Simulation summary

* PbAgLi (P6_3/mmc, no. 194): r2SCAN calculated band gap 0.00 eV
* tetragonal TlInSe2 (I4/mcm): HSE06 calculated smallest direct gap 1.21 eV [observed: smallest direct gap 1.36 eV (TlSe type, single crystal, forbidden direct transition, extrapolated to zero pressure, optical absorption)]
* Al6Cu5LiSi11P20Se4 (P1, no. 1): HSE06 magnetic moment per atom 0.00 μB/atom
* Na2ZnSn4Ge (Cc), temperature: 600, bands: hse06, carriers: holes, doping: 19: AMSET without the carriers' screening of phonons (r2SCAN's bands fitted to HSE06's, with spin-orbit coupling) p-type Seebeck coefficient S (10¹⁹ cm⁻³, 600 K, AMSET) 348 μV/K, p-type PF_max (AMSET, 600 K) 52.2 μW/(cm K²), maximum p-type power factor along the best axis at 600 K from AMSET 59.1 μW/(cm K²), thermoelectric power factor (PF) anisotropy ratio, best/worst axis, with hole doping optimized for the best axis (AMSET, T = 600 K) 1.5, peak p-type ZT at 600 K with an assumed lattice thermal conductivity 1.16
* Li3Se4 (C2, no. 5): r2SCAN+rVV10 shear modulus 16 GPa, E-modulus 41 GPa
* Pt4Cu2SiB2S10 (Pmna, no. 53): HSE06 calculated smallest direct gap 1.74 eV
* Sc4PdAu5 (P4/mmm): r2SCAN V/N 18.5 A^3/atom
* Bi2NaSb3O11 (Pn-3, no. 201): r2SCAN mass per unit volume 7.55 g/cm³, formation energy with respect to competing phases -5 meV atom⁻¹, energy of cohesion 4.22 eV atom⁻¹
* Ca3LaO4 (Pm-3m): r2SCAN, from the optical spectrum plasma frequency of the conduction electrons 3.92 eV
* SnTi2Cu2O8 (C2/m, no. 12): r2SCAN+U bulk modulus K 113 GPa
* Ga2ZnHf (I4/mmm, no. 139): PBEsol mass per unit volume 9.82 g/cm³, electronic density of states at the Fermi level N(EF) 0.29 per eV per atom
* Cu6AsSe (P4mm): r2SCAN+D4 magnetic moment per atom 0.00 μB/atom